Calculated properties

Q: What does transition-state theory on rev-vdW-DF2//r2SCAN+rVV10 give for the reaction HfCp(NMe2)3 → Hf(C5H5)(NMe2)2* + NMe2* (HfCp(NMe2)3 = (cyclopentadienyl)tris(dimethylamido)hafnium) at a full inhibitor layer of pyridine (bound by pyridine → C5H4N* + ½ H2; 4.7 per nm²), less one molecule per cell, on Cu(111) (clean surface) (cell footprint 1.48 nm², gas pressure set to 10 Pa) (remark: not checked against measurements; from a constrained structure, not a true saddle; the final products' energy is unknown; with estimated vibrations)?
A: The log10 of the net rate per site in s⁻¹, ignoring competing reactions (150 °C) is -34.0, the log10 of the net rate per site in s⁻¹, ignoring competing reactions (250 °C) is -28.6 and the log10 of the net rate per site in s⁻¹, ignoring competing reactions (350 °C) is -24.8.

Q: What does transition-state theory on optB88-vdW//r2SCAN+rVV10 give for the reaction O-H* + MoO2Cl2 → O-MoO2Cl* + HCl at a full inhibitor layer of acetylacetone (enol) (bound by Hacac → C5H7O2* + H*; 0.7 per nm²) on amorphous SiO2 with 4.1×10¹⁴ OH/cm² (cell footprint 1.45 nm², gas pressure set to 10 Pa) (remark: not checked against measurements; one patch of a glass that a learned potential made; the slab has a lower form; with estimated vibrations)?
A: The log10 of the net rate per site in s⁻¹, ignoring competing reactions (250 °C) is 1.9, the log10 of the net rate per site in s⁻¹, ignoring competing reactions (400 °C) is 1.4 and the log10 of the net rate per site in s⁻¹, ignoring competing reactions (550 °C) is 1.1.

Q: What does transition-state theory on HSE06-D3(BJ)//r2SCAN+rVV10 give for the reaction [C2H2N3]* + MoCl5 → Cl* + [C2H2N3]MoCl4 at a full inhibitor layer of 1,2,4-triazole (bound by triazole + NH2* → C2H2N3* + NH3; 3.4 per nm²) on amorphous Si3N4 with 4.3 NH2 and 4.3 NH per nm² (1.16 nm² cell, gas at 10 Pa) (remark: not checked against measurements; from a constrained structure, not a true saddle; its edge-sharing tetrahedra may be unusually reactive; one patch of a glass that a learned potential made; the slab has a lower form; with estimated vibrations)?
A: The log10 of the net rate per site in s⁻¹, ignoring competing reactions (250 °C) is -12.2, the log10 of the net rate per site in s⁻¹, ignoring competing reactions (400 °C) is -9.8 and the log10 of the net rate per site in s⁻¹, ignoring competing reactions (550 °C) is -8.4.

Q: What does transition-state theory on r2SCAN+rVV10 give for the reaction O-H* + HfCp2Me2 → O-Hf(C5H5)Me2* + CpH (HfCp2Me2 = bis(cyclopentadienyl)dimethylhafnium) on amorphous TiO2 with 4.1 OH per nm² (1.46 nm² cell, gas at 10 Pa) (remark: this method missed its lab check on sticking probabilities; one patch of a glass that a learned potential made; with estimated vibrations)?
A: The log10 of the net rate per site in s⁻¹, ignoring competing reactions (150 °C) is -3.4, the log10 of the net rate per site in s⁻¹, ignoring competing reactions (250 °C) is -3.2, the log10 of the net rate per site in s⁻¹, ignoring competing reactions (350 °C) is -3.1 and the log10 of the net rate per site in s⁻¹, ignoring competing reactions (450 °C) is -3.0.

Q: What does transition-state theory on rev-vdW-DF2//r2SCAN+rVV10 give for the reaction O-H* + Mo(PhEt)2 → O-Mo(PhEt)(PhEt·H)* (Mo(PhEt)2 = bis(ethylbenzene)molybdenum) at a full inhibitor layer of bis(dimethylamino)dimethylsilane (bound by SiMe2(NMe2)2 + H* → SiC4H12N* + C2H7N; 1.8 per nm²) on amorphous Al2O3 with 7.2 OH per nm² (1.11 nm² cell, gas at 10 Pa) (remark: not checked against measurements; a spectator ligand has slipped on or left its metal; an unconfirmed saddle; crowded by its periodic images; one patch of a glass that a learned potential made; the product can fall back, so it assumes a further step that takes 1 s; the slab has a lower form; with estimated vibrations)?
A: The log10 of the net rate per site in s⁻¹, ignoring competing reactions (150 °C) is -32.6, the log10 of the net rate per site in s⁻¹, ignoring competing reactions (250 °C) is -29.4 and the log10 of the net rate per site in s⁻¹, ignoring competing reactions (350 °C) is -27.3.

Q: What does transition-state theory on rev-vdW-DF2//r2SCAN+rVV10 give for the reaction [C2H3O2]* + Ru(C6H6)(chd) → [C2H3O2]Ru(C6H6)* + chd (Ru(C6H6)(chd) = (benzene)(1,3-cyclohexadiene)ruthenium) at a full inhibitor layer of acetic acid (bound by AcOH → C2H3O2* + ½ H2; 5.6 per nm²) on bare TiN(100) (1.78 nm² cell, gas at 10 Pa) (remark: not checked against measurements; a higher saddle may lie on the way; a spectator ligand has slipped on or left its metal; from a constrained structure, not a true saddle; the constraint may raise the top; with estimated vibrations)?
A: The log10 of the net rate per site in s⁻¹, ignoring competing reactions (150 °C) is -50.6, the log10 of the net rate per site in s⁻¹, ignoring competing reactions (250 °C) is -41.1 and the log10 of the net rate per site in s⁻¹, ignoring competing reactions (350 °C) is -34.7.

Q: What does transition-state theory on rev-vdW-DF2//r2SCAN+rVV10 give for the reaction Mo(cht)(CO)3 → C10H7MoO3* + H* (by C-H scission; Mo(cht)(CO)3 = tricarbonyl(cycloheptatriene)molybdenum) on W(110) (clean surface) (cell footprint 1.13 nm², gas pressure set to 10 Pa) (remark: this method missed its lab check on sticking probabilities; the adsorbed molecule has a nearly broken bond)?
A: The log10 of the net rate per site in s⁻¹, ignoring competing reactions (150 °C) is 4.2, the log10 of the net rate per site in s⁻¹, ignoring competing reactions (250 °C) is 4.1, the log10 of the net rate per site in s⁻¹, ignoring competing reactions (350 °C) is 4.1 and the log10 of the net rate per site in s⁻¹, ignoring competing reactions (450 °C) is 4.1.

Q: What does transition-state theory on rev-vdW-DF2//r2SCAN+rVV10 give for the reaction O-H* + Hf(NEtMe)4 → O-Hf(NEtMe)3* + HNEtMe (Hf(NEtMe)4 = tetrakis(ethylmethylamido)hafnium) on hydroxylated monoclinic ZrO2(-111), with 4.5 bridging OH per nm² (1.33 nm² cell, gas at 10 Pa) (remark: this method missed its lab check on sticking probabilities; includes a rearrangement of the surface; with estimated vibrations)?
A: The log10 of the net rate per site in s⁻¹, ignoring competing reactions (150 °C) is 4.1, the log10 of the net rate per site in s⁻¹, ignoring competing reactions (250 °C) is 4.0, the log10 of the net rate per site in s⁻¹, ignoring competing reactions (350 °C) is 3.5 and the log10 of the net rate per site in s⁻¹, ignoring competing reactions (450 °C) is 2.3.